According to DFT (r2SCAN), an Y$_{2}$Ni$_{2}$Al(001) slab [Immm, orthorhombic] (ISPIN = 1) has a surface energy of 1.26 J/m².
According to DFT (r2SCAN), a Mg$_{3}$Al$_{2}$(310) slab [P4$_{1}$32, cubic] has a surface energy of 0.83 J/m².
According to DFT (r2SCAN), the (11-2) surface of CaTi2F10 [C2/m] has a surface energy of 0.25 J/m².
At the r²SCAN+rVV10 level, the (101) surface of Cu2InGaTe4 [I-4] shows a surface energy of 0.54 J/m².
At the r²SCAN+rVV10 level, a Rh$_{3}$Se$_{8}$(02-21) slab [R-3, rhombohedral] shows a surface energy of 0.94 J/m².
At the DFT (r2SCAN) level, a MgZr$_{8}$(061) slab [Cmcm, orthorhombic] shows a surface energy of 1.63 J/m².
According to DFT (r2SCAN), a Re$_{2}$FeSn(110) slab [F-43m, cubic] has a surface energy of 1.38 J/m².
At the DFT (r2SCAN) level, an AlAsO$_{4}$(211) slab [I-4, tetragonal] shows a surface energy of 1.11 J/m².